Computed values

DFT-r2SCAN run on Nb3Fe10Ga7 (Immm, #71) finished: compression modulus = 138 GPa
DFT-r2SCAN run on infinite-layer LaNiO2 finished: compression modulus = 160 GPa